Calculated properties

Calculations on thermal ALD of TiSi2 on Si-terminated C49-TiSi2(021) (axes a < c < b) from Ti(N(CH3)2)2Cl2, then SiHCl3, then H2 (doses: 10 Pa for 2 s then 100 Pa for 10 s then 100 Pa for 10 s, with 5 s purges) with a mean-field microkinetic model on rev-vdW-DF2 (worse than guessing on published processes) (remark: this model missed its lab check; growth from the precursor alone may be false; the model has no sink for the precursor's carbon, so any that stays limits growth; some by-products' volatility is assumed; etching, with solid SiC favoured; that may be false, as this functional puts deposition too far uphill; the precursor alone deposits more if its residues can form a compound; etching may be this functional's error) yield a net per-cycle Si growth at 400 °C of -0.77 atoms/nm² and a net per-cycle Ti growth at 400 °C of -0.39 atoms/nm².